{"formula": "LiScF4 (lithium scandium tetrafluoride)", "sg": "R-3m, rhombohedral", "case": "under an applied pressure of 1.5 GPa", "xc": "GGA-PBE", "lattice constant a [Å]": 3.701, "lattice constant c [Å]": 17.02, "density [g/cm³]": 3.156, "mean distance to the nearest neighbour [Å]": 2.111, "shortest distance from Li to its first shell of neighbours [Å]": 2.299, "longest distance from Li to its first shell of neighbours [Å]": 2.313}
{"formula": "wurtzite ZnTe", "sg": "P63mc", "case": "+1.6% biaxial strain in the (0001) plane", "xc": "GGA-PBE", "remark": "doubtful", "static dielectric constant": 12, "measured": "unstrained ZnTe (cubic, F-43m): static permittivity = 10.4 (300 K)"}
{"formula": "Al2Ti", "sg": "Fm-3m, cubic", "case": "using the PtAl2 cell parameters", "xc": "DFT-LDA", "density of states within about 0.2 eV of the Fermi level [states/eV per atom]": 0.560, "mean Fermi velocity [10⁵ m/s]": 4.653}
{"formula": "MoVS4", "sg": "P-6m2", "case": "+1% biaxial strain in the (0001) plane", "xc": "PBE+D3(BJ)", "lattice constant a [Å]": 3.176, "lattice constant c [Å]": 11.77, "density [g/cm³]": 4.441, "mean distance to the nearest neighbour [Å]": 2.379, "shortest distance from Mo to its first shell of neighbours [Å]": 2.404, "longest distance from Mo to its first shell of neighbours [Å]": 2.404}
{"formula": "wurtzite cadmium telluride", "xc": "GGA-PBEsol", "shear modulus (Hill average) [GPa]": 13.75, "Young's modulus (Hill average) [GPa]": 37.08, "elastic constant C11 [GPa]": 60.09, "elastic constant C12 [GPa]": 33.76, "elastic constant C13 [GPa]": 27.62, "measured": "CdTe (F-43m): shear modulus = 14 GPa (polycrystal, 298 K); CdTe (zincblende, F-43m): Young's modulus = 37 GPa"}
{"formula": "MoWS3Se", "sg": "Cm, monoclinic", "case": "ε_biax = +1.5% in the (100) plane", "xc": "DFT-LDA", "calculated band gap [eV]": 0.5}
{"formula": "IrCo6", "sg": "P-3m1, trigonal", "xc": "GGA-PBEsol", "magnetic moment [μB per atom]": 1.4}
{"formula": "MoWO6", "case": "2D slab, -2% equibiaxial in-plane strain", "xc": "r²SCAN", "remark": "doubtful", "electron affinity [eV]": 8.7}